Crystal; Space group; Functional; Volume per atom [Å³/atom]
CaCu4P2; R-3m; HSEsol; 14.5